compound	symmetry	case	functional	remark	result
KO3Cl phase II	R3m	Ba substituting for K, 1 in 7	DFT (PBE)	doubtful	total magnetization of the cell 0.942 Bohr magnetons
Zr2Sn2S7Se	Cm	As substituting for S (site 5 of 5), 1 in 14	r2SCANh	-	total magnetization of the cell 1 Bohr magnetons; highest spin magnetic moment among all atomic sites 0.419 Bohr magnetons
Ga₂InO₆Sc	R3	Sn_Ga defect (site 2 of 2), 25% Sn doping	DFT (PBEsol)	doubtful	total magnetization of the cell 0.053 Bohr magnetons; highest spin magnetic moment among all atomic sites 0.014 Bohr magnetons
AlGaN₂	Cm	Alᵢ× defect, supercell of 36 atoms	r2SCAN meta-GGA	-	total magnetization of the cell 1 Bohr magnetons; highest spin magnetic moment among all atomic sites 0.060 Bohr magnetons
double perovskite Cs₂F₆NaY	-	Zr_Y defect, on 1 of 4 sublattice sites	DFT (PBEsol)	-	total magnetization of the cell 0.999 Bohr magnetons; highest spin magnetic moment among all atomic sites 0.721 Bohr magnetons
anatase-type ZrO2	I41/amd	La substituting for Zr, 1 in 18	r2SCAN meta-GGA	-	total magnetization of the cell 1 Bohr magnetons; highest spin magnetic moment among all atomic sites 0.119 Bohr magnetons
Au₂BrCl	I4₁md	V_Cl× defect, -2.4% biaxial strain in the (001) plane, 32-atom supercell	DFT (PBE)	-	total magnetization of the cell 1 Bohr magnetons; highest spin magnetic moment among all atomic sites 0.112 Bohr magnetons
InN₂Sc	R3̄m	Ti_In defect, biaxially strained by +1.6% in the (0001) plane ({111} in cubic notation), 7.69% replaced by titanium	DFT (PBEsol)	-	total magnetization of the cell 1 Bohr magnetons; highest spin magnetic moment among all atomic sites 0.429 Bohr magnetons
orthorhombic BaH₂	-	La_Ba defect, on 1 of 8 sublattice sites	DFT (PBEsol)	doubtful	total magnetization of the cell 0.386 Bohr magnetons; highest spin magnetic moment among all atomic sites 0.020 Bohr magnetons
Mg5ZnO6	C2/m	N substituting for O (next to 6 Mg), 1 in 12	DFT (PBE)	doubtful	total magnetization of the cell 0.999 Bohr magnetons; highest spin magnetic moment among all atomic sites 0.472 Bohr magnetons
spinel MgIn2O4	Fd-3m	neutral In vacancy, 28-atom cell	HSE06 hybrid DFT	doubtful	total magnetization of the cell 3 Bohr magnetons
GaIn₂P₃	P3m1	Cd_In defect (site 2 of 2), on 1 of 8 sublattice sites	DFT (PBEsol)	doubtful	total magnetization of the cell 0.144 Bohr magnetons; highest spin magnetic moment among all atomic sites 0.013 Bohr magnetons